Simulation summary

Ti4Ni3Pd9 (P-6m2) was studied in the RPA on formation and cohesion (on r²SCAN's orbitals), where its cohesive energy by the RPA equals 4.57 eV per atom.